Calculated properties

We ran r2SCAN+rVV10//rev-vdW-DF2 on the N(CH<sub>3</sub>)<sub>2</sub> dissociation step Al(N(CH<sub>3</sub>)<sub>2</sub>)3* → Al(N(CH<sub>3</sub>)<sub>2</sub>)2* + N(CH<sub>3</sub>)<sub>2</sub>* on Al/Sc-terminated Al<sub>3</sub>Sc(111), Cl precoverage 6.9 nm⁻² (2.03 nm² of surface per periodic cell) (remark: the same calculation in rev-vdW-DF2 missed its lab check on clean surfaces' barriers; the layer rearranges into a higher form than its reference, and a lower one may exist) and found that its activation energy from the adsorbed reactant is 0.54 eV.
We ran optB88-vdW//rev-vdW-DF2 on the bond-breaking step CH<sub>3</sub>CH<sub>2</sub>I* → C<sub>2</sub>H<sub>5</sub>* + I* on chlorine-precovered rhodium (111), 6.0 Cl nm⁻² (1.01 nm² of surface per periodic cell) (remark: the same calculation in rev-vdW-DF2 missed its lab check on clean surfaces' barriers) and found that its activation energy from the adsorbed reactant is 0.89 eV, its reverse barrier height, E<sub>b</sub>,rev, from products at infinite separation on the surface is 1.63 eV and its coverage-induced shift of the transition-state energy from its clean-surface value, both relative to the gas phase is 0.69 eV.
When the reaction Cu(hfac)(vtms)* → Cu(CF3C(O)CC(CF3)O)(vtms)* + H* on Cu(111) (hfac: hexafluoroacetylacetonate, vtms: vinyltrimethylsilane, SiC5H12) is calculated with optB88-vdW//rev-vdW-DF2 (remark: the same calculation in rev-vdW-DF2 missed its lab check), the activation energy from the adsorbed reactant is 2.40 eV and the transition-state energy relative to the gas-phase reactant is 0.83 eV.
We ran RPBE//rev-vdW-DF2 on the ZrBr<sub>2</sub>* → ZrBr* + Br* step on Al-terminated D0₂₃-ZrAl<sub>3</sub>(110) (remark: the saddle has no imaginary mode on a rigid slab) and found that its activation energy from the adsorbed reactant is 0.53 eV.
When CH<sub>3</sub>CH<sub>2</sub>I(ad) → CH<sub>2</sub>CH<sub>2</sub>I(ad) + H(ad) on EtCp/Mo(110) (EtCp precoverage 2.3 × 10¹⁴ cm⁻²) (1.75 nm² of surface per periodic cell) is calculated with r2SCAN+rVV10//rev-vdW-DF2 (remark: the same calculation in rev-vdW-DF2 missed its lab check on clean surfaces' barriers; the path may rise further; only an estimate, as no saddle converged; a reactant or product has no intact minimum; further bonds break past the saddle), the activation energy from the adsorbed reactant is 0.32 eV.
We ran rev-vdW-DF2 on the surface reaction SiH<sub>2</sub>I<sub>2</sub>_ad → SiH<sub>2</sub>I_ad + I_ad on Si-terminated Mo<sub>3</sub>Si(110) in the presence of 14.8 coadsorbed F per nm² (1.35 nm² of surface per periodic cell) (remark: this method missed its lab check on clean surfaces' barriers; the surface itself rearranges; the layer rearranges into a lower form than its reference; an adsorbed state may be short-lived; it may split as it lands; the layer has a lower arrangement that the search missed; counts from the reactant's rearranged layer; the top may be too high, as its layer is in a higher form than the reactant's; may include a further rebuilding of the surface; only an estimate, as no saddle converged) and found that its activation energy from the adsorbed reactant is 2.25 eV.
We ran rev-vdW-DF2 on Al(CH<sub>3</sub>)Cl* → AlCl* + CH<sub>3</sub>* on C-precovered, Al-terminated Al<sub>3</sub>Ta(110) (9.3 C/nm²) (1.4 nm² of surface per periodic cell) (remark: this method missed its lab check on clean surfaces' barriers; the surface itself rearranges; the layer rearranges into a higher form than its reference, and a lower one may exist; an adsorbed state may be short-lived; the layer has a lower arrangement that the search missed; the search may have missed a lower arrangement of the layer; may include a further rebuilding of the surface; only an estimate, as no saddle converged) and found that its activation energy from the adsorbed reactant is 0.20 eV.
When the surface reaction IrCl(CO)<sub>3</sub>(ads) → IrCl(CO)<sub>2</sub>(ads) + CO(ads) on Ir(111) at an initial CO coverage of 5.8 nm⁻² (1.03 nm² of surface per periodic cell) is calculated with RPBE//rev-vdW-DF2 (remark: the layer rearranges into a higher form than its reference, and a lower one may exist), the activation energy from the adsorbed reactant is 0.37 eV, the transition-state energy relative to the gas-phase reactant is 0.45 eV and the coverage-induced shift of the transition-state energy from its clean-surface value, both relative to the gas phase is 1.99 eV.
When the reaction Al(CH3CH(CH2)CH3)3Cl* → Al(CH3CH(CH2)CH3)3* + Cl* on Al/Ru-terminated RuAl(110) is calculated with optB88-vdW//rev-vdW-DF2 (remark: the same calculation in rev-vdW-DF2 missed its lab check; the barrier may be too low, as DFT didn't follow the whole path), the activation energy from the adsorbed reactant is 0.49 eV.
When the reaction Hf(MeCp)2(NH3)* → Hf(MeCp)2(NH2)* + H* on Hf/N-terminated HfN(100) is calculated with optB88-vdW//rev-vdW-DF2 (remark: the same calculation in rev-vdW-DF2 missed its lab check), the activation energy from the adsorbed reactant is 0.46 eV.
When SiH<sub>3</sub>CH<sub>3</sub>(ads) → SiH<sub>2</sub>CH<sub>3</sub>(ads) + H(ads) on MoSi<sub>2</sub>(112) (tetragonal, Si termination, O precoverage 12.1 nm⁻²) (1.24 nm² of surface per periodic cell) is calculated with r2SCAN+rVV10//rev-vdW-DF2 (remark: the same calculation in rev-vdW-DF2 missed its lab check on clean surfaces' barriers; the surface itself rearranges; the layer has a lower arrangement that the search missed; may include a further rebuilding of the surface), the activation energy from the adsorbed reactant is 1.55 eV and the reverse barrier height, E<sub>b</sub>,rev, from products at infinite separation on the surface is 1.69 eV.
When dissociation of adsorbed Si<sub>2</sub>Cl<sub>6</sub> into adsorbed SiCl<sub>2</sub>SiCl<sub>3</sub> and adsorbed Cl on Ni-terminated δ-Ni<sub>2</sub>Si(100), axes ordered b < a < c, at a PF<sub>3</sub> precoverage of 1.9 nm⁻² (1.05 nm² of surface per periodic cell) is calculated with r2SCAN+rVV10//rev-vdW-DF2 (remark: the same calculation in rev-vdW-DF2 missed its lab check on clean surfaces' barriers), the activation energy from the adsorbed reactant is 0.38 eV.
We ran r2SCAN+rVV10//rev-vdW-DF2 on CH<sub>2</sub>NH<sub>2</sub>* → CH<sub>2</sub>* + NH<sub>2</sub>* on Al-terminated NiAl(100) (remark: the same calculation in rev-vdW-DF2 missed its lab check) and found that its activation energy from the adsorbed reactant is 1.42 eV.
When the reaction AlI3* → AlI2* + I* on Al-terminated Al3Ti(110) precovered with 8.6 CH3 per nm² (1.4 nm² cell) is calculated with r2SCAN+rVV10//rev-vdW-DF2 (remark: the same calculation in rev-vdW-DF2 missed its lab check on clean surfaces' barriers; the layer has a lower arrangement that the search missed; the layer is metastable; only an estimate, as no saddle converged), the activation energy from the adsorbed reactant is 3.01 eV and the transition-state energy relative to the gas-phase reactant is 2.06 eV.
When Al(CH<sub>3</sub>)<sub>2</sub>Cl* → Al(CH<sub>3</sub>)Cl* + CH<sub>3</sub>* on the Al/Co-terminated CoAl(110) surface with 14.3 preadsorbed Al atoms/nm² (0.91 nm² of surface per periodic cell) is calculated with r2SCAN+rVV10//rev-vdW-DF2 (remark: the same calculation in rev-vdW-DF2 missed its lab check on clean surfaces' barriers; it may split as it lands; the slab's lower magnetic state isn't used), the activation energy from the adsorbed reactant is 0.14 eV.
When Ru(acac)2(CO)<sub>2</sub>* → Ru(CH<sub>3</sub>C(O)CHC(CH<sub>2</sub>)O)(acac)(CO)<sub>2</sub>* + H* on Al-modified Ru(0001) (Al coverage 13.2 nm⁻²) (1.59 nm² cell, acac: acetylacetonate) is calculated with RPBE//rev-vdW-DF2 (remark: the surface itself rearranges; the search may have missed a lower arrangement of the layer), the activation energy from the adsorbed reactant is 1.38 eV.
We ran r2SCAN+rVV10//rev-vdW-DF2 on RhCl3* → RhCl2* + Cl* on the Si-terminated MnP-type RhSi(011) surface (b < a < c setting) with 12.6 Si nm⁻² preadsorbed (periodic surface cell of 1.58 square nanometres) (remark: the same calculation in rev-vdW-DF2 missed its lab check on clean surfaces' barriers; the surface itself rearranges; the layer rearranges into a higher form than its reference, and a lower one may exist; it may split as it lands; the search may have missed a lower arrangement of the layer; only an estimate, as no saddle converged) and found that its activation energy from the adsorbed reactant is 0.40 eV.
When SiH<sub>3</sub>CH<sub>3</sub>* → CH<sub>3</sub>* + SiH<sub>3</sub>* over CoSi(100) terminated by Co and Si, CH<sub>2</sub>CHCH<sub>2</sub> precoverage 3.4 nm⁻² (1.17 nm² of surface per periodic cell) is calculated with r2SCAN+rVV10//rev-vdW-DF2 (remark: the same calculation in rev-vdW-DF2 missed its lab check on clean surfaces' barriers; the layer rearranges into a higher form than its reference, and a lower one may exist; the slab's lower magnetic state isn't used), the activation energy from the adsorbed reactant is 1.11 eV, the reverse barrier height, E<sub>b</sub>,rev, from products at infinite separation on the surface is 0.90 eV and the transition-state energy relative to the gas-phase reactant is 0.21 eV.
We ran r2SCAN+rVV10//rev-vdW-DF2 on the reaction AlH(CH<sub>3</sub>)<sub>2</sub>* → AlH(CH<sub>3</sub>)* + CH<sub>3</sub>* on the Al/Ir termination of IrAl(110) precovered by F at 9.8 per nm² (1.02 nm² of surface per periodic cell) (remark: the same calculation in rev-vdW-DF2 missed its lab check on clean surfaces' barriers; the surface itself rearranges; the layer rearranges into a higher form than its reference, and a lower one may exist; an adsorbed state may be short-lived; it may split as it lands; the layer has a lower arrangement that the search missed; the saddle has no imaginary mode on a rigid slab; the search may have missed a lower arrangement of the layer; may include a further rebuilding of the surface) and found that its activation energy from the adsorbed reactant is 0.25 eV.
We ran r2SCAN+rVV10//rev-vdW-DF2 on SiHF<sub>3</sub>(ads) → SiF<sub>3</sub>(ads) + H(ads) on clean Si-terminated ZrSi<sub>2</sub>(021), axes c < a < b (remark: the same calculation in rev-vdW-DF2 missed its lab check) and found that its activation energy from the adsorbed reactant is 0.23 eV and its transition-state energy relative to the gas-phase reactant is -0.01 eV.
We ran optB88-vdW//rev-vdW-DF2 on the elementary step Ta(CH<sub>3</sub>O)<sub>5</sub>(NH<sub>3</sub>)(ad) → Ta(CH<sub>3</sub>O)<sub>4</sub>(NH<sub>3</sub>)(ad) + CH<sub>3</sub>O(ad) on ε-TaN(10-11) terminated by N atoms (remark: the same calculation in rev-vdW-DF2 missed its lab check; the barrier may be too low, as DFT didn't follow the whole path) and found that its activation energy from the adsorbed reactant is 0.02 eV.
We ran r2SCAN+rVV10//rev-vdW-DF2 on the reaction Ti(NH3)CpCl* → TiCpCl* + NH3* on N/Ti-terminated TiN(100) (remark: the same calculation in rev-vdW-DF2 missed its lab check) and found that its activation energy from the adsorbed reactant is 0.07 eV.
We ran RPBE//rev-vdW-DF2 on the cleavage of AlH<sub>3</sub>I* into AlH<sub>3</sub>* and I* on Al/Cu-terminated η2-CuAl(001) (setting with b shortest and a longest) and found that its activation energy from the adsorbed reactant is 0.65 eV.
When the reaction Al(C2H5)(acac)* → Al(acac)* + C2H5* on Al-terminated Ni2Al3(10-11) (acac: acetylacetonate) is calculated with RPBE//rev-vdW-DF2 (remark: the saddle has no imaginary mode on a rigid slab), the activation energy from the adsorbed reactant is 1.01 eV.